{"formula": "rearranged configuration of F- and NH-bearing amorphous Si3N4", "case": "one impact of a neutral 25 eV Br atom, incident along the surface normal, aim point 0.1 Å from the topmost Si, trajectory 0.69 Å from F (0.6 Å above the top) and 0.10 Å from Si (0.8 Å below the top), T = 0 K", "xc": "RPBE on r2SCAN geometries", "remark": "not checked against measurements; one trajectory, not a mean; a learned potential made the glass", "lasting energy change of the relaxed slab holding the Br and whatever left it, at rest, relative to the untouched slab and the free projectile [eV]": 4.51}